crystal, functional, remark, result
W3Ba on amorphous HfO2, r²SCAN, a learned potential made the glass; this method failed a lab check: effective work function on HfO₂, effective workfunction Φ_eff 3.216 eV
"crystalline Hf3Al/a-ZrO2, with 7 interfacial O atoms per nm²", r²SCAN, a learned potential made the glass; this method failed its lab check, effective workfunction Φ_eff 3.815 eV
"crystalline Ru3W/a-Al2O3, with 2 interfacial O atoms per nm²", r²SCAN, a learned potential made the glass; this method failed its lab check, effective workfunction Φ_eff 4.739 eV
Tl3Zr/a-SiO2, r²SCAN, a learned potential made the glass, effective workfunction Φ_eff 3.763 eV; vacuum work function of the separated metal slab 3.720 eV; work of separation with slabs frozen at the interface geometry 0.074 J m-2